Computed values

[r²SCAN+rVV10] Zn-Hf co-doped wurtzite AlN with 8.33% Zn and 8.33% Hf on the cation sites, (0001) film, ε_xx = ε_yy = +1%, single SQS cell (Al40Zn4Hf4N48) (remark: not checked against measurements): ε_11^S (static, ⊥ c) = 8.72, ε_∥(0) for E ∥ c at fixed strain = 11.63
[PBEsol] w-AlN:Sc with Sc at 8.33% of cation sites, (0001) film, ε_xx = ε_yy = +3%, single SQS cell (Al44Sc4N48) (remark: not checked against measurements): ε_11^S (static, ⊥ c) = 9.25, ε_∥(0) for E ∥ c at fixed strain = 11.94
[PBEsol] Be-Zr co-doped wurtzite GaN with 16.7% Be and 16.7% Zr on the cation sites, fully relaxed, single Ga32Be8Zr8N48 SQS (remark: not checked against measurements): ε_11^S (static, ⊥ c) = 12.10, ε_∥(0) for E ∥ c at fixed strain = 17.40
[PBEsol] w-Al0.67Sc0.33N:Ga with Ga at 8.33% of cation sites, (0001) film, ε_xx = ε_yy = -1%, single SQS cell (Al28Sc16Ga4N48) (remark: not checked against measurements): ε_11^S (static, ⊥ c) = 10.04, ε_∥(0) for E ∥ c at fixed strain = 13.13
[LDA] Mg-Nb co-doped wurtzite GaN with 4.17% Mg and 2.08% Nb on the cation sites, fully relaxed, single Ga45Mg2NbN48 SQS (remark: not checked against measurements): ε_11^S (static, ⊥ c) = 10.03, ε_∥(0) for E ∥ c at fixed strain = 11.26
[HSE06] lanthanum-doped wurtzite AlN (25% of cation sites) with dopants only in alternate basal planes, relaxed lattice, Al36La12N48 simulation cell: ε_11^S (static, ⊥ c) = 12.99, ε_∥(0) for E ∥ c at fixed strain = 12.33
[PBEsol] w-ZnO:Mg with Mg at 33.3% of cation sites, (0001) film, ε_xx = ε_yy = +3%, single SQS cell (Zn32Mg16O48) (remark: not checked against measurements): ε_11^S (static, ⊥ c) = 8.49, ε_∥(0) for E ∥ c at fixed strain = 10.34
[HSE06] wz-Al0.75Sc0.25N containing compensating V_cation (2.08% of cation sites) and V_N (2.08% of N sites), fully relaxed, single Al35Sc12N47 SQS: ε_11^S (static, ⊥ c) = 8.95, ε_∥(0) for E ∥ c at fixed strain = 12.89
[LDA] w-GaN:Gd with Gd at 8.33% of cation sites, (0001) film, ε_xx = ε_yy = +1%, single SQS cell (Ga44Gd4N48) (remark: not checked against measurements): ε_11^S (static, ⊥ c) = 10.70, ε_∥(0) for E ∥ c at fixed strain = 12.09
[PBEsol] wurtzite AlN with Zn on 8.33% of the cation sites and V on 4.17% of the cation sites, stress-free, one quasi-random Al42Zn4V2N48 cell: ε_11^S (static, ⊥ c) = 9.29, ε_∥(0) for E ∥ c at fixed strain = 11.03
[r2SCAN] w-AlN:Sc with Sc at 16.7% of cation sites, fully relaxed, single Al40Sc8N48 SQS: ε_11^S (static, ⊥ c) = 8.64, ε_∥(0) for E ∥ c at fixed strain = 10.94
[r²SCAN+rVV10] Mg-Hf co-doped wurtzite GaN with 4.17% Mg and 4.17% Hf on the cation sites, fully relaxed, single Ga44Mg2Hf2N48 SQS (remark: not checked against measurements): ε_11^S (static, ⊥ c) = 9.67, ε_∥(0) for E ∥ c at fixed strain = 10.90
[PBEsol] wurtzite AlN with Be on 8.33% of the cation sites and Zr on 8.33% of the cation sites, stress-free, one quasi-random Al40Be4Zr4N48 cell: ε_11^S (static, ⊥ c) = 9.53, ε_∥(0) for E ∥ c at fixed strain = 13.65
[PBEsol] Sr-Ge co-doped wurtzite AlN with 8.33% Sr and 8.33% Ge on the cation sites, fully relaxed, single Al40Sr4Ge4N48 SQS: ε_11^S (static, ⊥ c) = 9.33, ε_∥(0) for E ∥ c at fixed strain = 11.79
[r²SCAN+rVV10] Be-Zr co-doped wurtzite AlN with 12.5% Be and 12.5% Zr on the cation sites, fully relaxed, single Al36Be6Zr6N48 SQS (remark: linear only in small fields): ε_11^S (static, ⊥ c) = 9.77, ε_∥(0) for E ∥ c at fixed strain = 19.55
[r²SCAN+rVV10] wurtzite AlN with Ca on 16.7% of the cation sites and V on 8.33% of the cation sites, stress-free, one quasi-random Al36Ca8V4N48 cell: ε_11^S (static, ⊥ c) = 10.27, ε_∥(0) for E ∥ c at fixed strain = 11.76
[LDA] wurtzite AlN with Ca on 8.33% of the cation sites and Si on 8.33% of the cation sites, (0001) film at -1% biaxial strain, one quasi-random Al40Ca4Si4N48 cell (remark: not checked against measurements): ε_11^S (static, ⊥ c) = 8.56, ε_∥(0) for E ∥ c at fixed strain = 10.24
[PBEsol] oxygen-doped wurtzite Al0.75Sc0.25N (6.25% of the anion sites) with 2.08% compensating cation vacancies, (0001) film, ε_xx = ε_yy = -3%, single SQS cell (Al35Sc12N45O3) (remark: not checked against measurements): ε_11^S (static, ⊥ c) = 9.12, ε_∥(0) for E ∥ c at fixed strain = 11.23
[HSE06] wurtzite ZnO with Li on 25% of the cation sites and Al on 25% of the cation sites, stress-free, one quasi-random Zn24Li12Al12O48 cell (remark: not checked against measurements): ε_11^S (static, ⊥ c) = 8.23, ε_∥(0) for E ∥ c at fixed strain = 8.69
[r2SCAN] Mg-Si co-doped wurtzite AlN with 8.33% Mg and 8.33% Si on the cation sites, (0001) film, ε_xx = ε_yy = +3%, single SQS cell (Al40Mg4Si4N48) (remark: not checked against measurements): ε_11^S (static, ⊥ c) = 8.64, ε_∥(0) for E ∥ c at fixed strain = 9.94
[HSE06] Mg-Ta co-doped wurtzite AlN with 16.7% Mg and 8.33% Ta on the cation sites, fully relaxed, single Al36Mg8Ta4N48 SQS: ε_11^S (static, ⊥ c) = 8.43, ε_∥(0) for E ∥ c at fixed strain = 10.32
[r2SCAN] Ca-Hf co-doped wurtzite Al0.67Sc0.33N with 8.33% Ca and 8.33% Hf on the cation sites, fully relaxed, single Al24Sc16Hf4Ca4N48 SQS: ε_11^S (static, ⊥ c) = 10.20, ε_∥(0) for E ∥ c at fixed strain = 15.55
[LDA] Zn-Si co-doped wurtzite Al0.67Sc0.33N with 8.33% Zn and 8.33% Si on the cation sites, fully relaxed, single Al24Sc16Si4Zn4N48 SQS: ε_11^S (static, ⊥ c) = 10.25, ε_∥(0) for E ∥ c at fixed strain = 14.90
[r2SCAN] w-GaN:Lu with Lu at 33.3% of cation sites, (0001) film, ε_xx = ε_yy = +1%, single SQS cell (Ga32Lu16N48) (remark: not checked against measurements): ε_11^S (static, ⊥ c) = 10.76, ε_∥(0) for E ∥ c at fixed strain = 13.69
[PBEsol] Ca-Si co-doped wurtzite Al0.75Sc0.25N with 2.08% Ca and 2.08% Si on the cation sites, fully relaxed, single Al34Sc12SiCaN48 SQS: ε_11^S (static, ⊥ c) = 9.73, ε_∥(0) for E ∥ c at fixed strain = 12.87
[r2SCAN] wurtzite AlN with In on 8.33% of the cation sites, (0001) film at +3% biaxial strain, one quasi-random Al44In4N48 cell (remark: not checked against measurements): ε_11^S (static, ⊥ c) = 8.74, ε_∥(0) for E ∥ c at fixed strain = 10.12
[LDA] w-GaN:La with La at 8.33% of cation sites, (0001) film, ε_xx = ε_yy = -1%, single SQS cell (Ga44La4N48) (remark: not checked against measurements): ε_11^S (static, ⊥ c) = 11.15, ε_∥(0) for E ∥ c at fixed strain = 12.58
[r2SCAN] Mg-Zr co-doped wurtzite AlN with 8.33% Mg and 8.33% Zr on the cation sites, (0001) film, ε_xx = ε_yy = -2%, single SQS cell (Al40Mg4Zr4N48) (remark: not checked against measurements): ε_11^S (static, ⊥ c) = 8.39, ε_∥(0) for E ∥ c at fixed strain = 10.58
[r²SCAN+rVV10] wurtzite GaN with B on 4.17% of the cation sites, (0001) film at +2% biaxial strain, one quasi-random Ga46B2N48 cell (remark: not checked against measurements): ε_11^S (static, ⊥ c) = 10.39, ε_∥(0) for E ∥ c at fixed strain = 10.85
[HSE06] wurtzite Al0.75Sc0.25N with Zr on 18.8% of the cation sites and compensating vacancies on 6.25% of the cation sites, stress-free, one quasi-random Al24Sc12Zr9N48 cell: ε_11^S (static, ⊥ c) = 10.69, ε_∥(0) for E ∥ c at fixed strain = 27.66
[PBEsol] w-Al0.75Sc0.25N:La with La at 8.33% of cation sites, (0001) film, ε_xx = ε_yy = +3%, single SQS cell (Al32Sc12La4N48) (remark: not checked against measurements): ε_11^S (static, ⊥ c) = 11.92, ε_∥(0) for E ∥ c at fixed strain = 18.91
[LDA] Sr-Ge co-doped wurtzite AlN with 4.17% Sr and 4.17% Ge on the cation sites, fully relaxed, single Al44Sr2Ge2N48 SQS: ε_11^S (static, ⊥ c) = 8.55, ε_∥(0) for E ∥ c at fixed strain = 10.63